Simulation summary

| crystal | case | theory | remark | result |
|---|---|---|---|---|
| N substituting for C close to the interface of SiO2 with the polar 4H-SiC surfaces | site bound to 4 Si in 4H-SiC, 3.9 Å from interface 1, where its (0001) silicon face meets SiO2 | DFT-HSE06 | one site in one model; a charge may be bound only by the small cell; this method missed its lab check | isotropic 29Si hyperfine splitting constant of the atom bearing the most spin density, in the 0 charge state -87.5 MHz |
| Si vacancy with added H near the interface of pseudomorphic Si0.75Ge0.25 on Si(001) | Si0.75Ge0.25 side of interface 1, d = 3.4 Å | DFT-HSE06 | one site in one model; this method missed its lab check | isotropic 29Si hyperfine splitting constant of the atom bearing the most spin density, in the -2 charge state -465.3 MHz |
| a Si vacancy near the interface of HfSiO4 on Si(001) | 1.8 Å into the Si from interface 1, the upper (001) face of Si against HfSiO4, at a site bonded to 4 Si | DFT-HSE06 | one site in one model; the defect moves or rebonds away from this site; this method missed its lab check | isotropic 29Si hyperfine splitting constant of the atom bearing the most spin density, in the +1 charge state -238.1 MHz |
| a Ga dangling bond (backed by three N) with Si in place of the Ga near the interface of SiO2 on the polar faces of Al0.25Ga0.75N | 0.5 Å into the Al0.25Ga0.75N from interface 1, the metal face, (0001), of Al0.25Ga0.75N against SiO2 | DFT-HSE06 | one site in one model; this method missed its lab check | isotropic 29Si hyperfine splitting constant of the atom bearing the most spin density, in the +1 charge state -949.0 MHz |
| V_O+H near the SiO2/Si0.75Ge0.25(001) interface, with the Si0.75Ge0.25 strained to Si | Si0.75Ge0.25 side of interface 1, d = 0.3 Å | DFT-HSE06 | one site in one model; this method missed its lab check | isotropic 29Si hyperfine splitting constant of the atom bearing the most spin density, in the 0 charge state -397.7 MHz |
| Si vacancy near the Si(001)/pseudomorphic Ge interface | d = 0.7 Å into Si from interface 1, site coordinated by 2 Ge and 2 Si atoms | DFT-HSE06 | one site in one model; this method missed its lab check | isotropic 29Si hyperfine splitting constant of the atom bearing the most spin density, in the -2 charge state -185.7 MHz |